According to r2SCAN+rVV10, the reaction Ta(NMe2)5 → Ta(NMe2)4* + NMe2* (Ta(NMe2)5 = pentakis(dimethylamido)tantalum) at a full inhibitor layer of bis(dimethylamino)dimethylsilane (bound by SiMe2(NMe2)2 → SiC4H12N* + C2H6N*; 1.3 per nm²) on bare W(110) (1.48 nm² cell) (remark: the inhibitors move aside, over an unknown barrier) has an interatomic distance between the reacting tantalum and nitrogen atoms at the transition state of 2.99 angstrom and an interatomic distance between the reacting nitrogen and tungsten atoms at the transition state of 2.33 angstrom.